rev-vdW-DF2 run on CH2CH2C(O)CHCCCH adsorbed on Ir(100) finished: shortest bond from adsorbate C to surface Ir = 2.08 Å, shortest bond from adsorbate O to surface Ir = 2.02 Å, longest C-C bond length within the adsorbate = 1.53 Å, C-O bond length within the adsorbate = 1.35 Å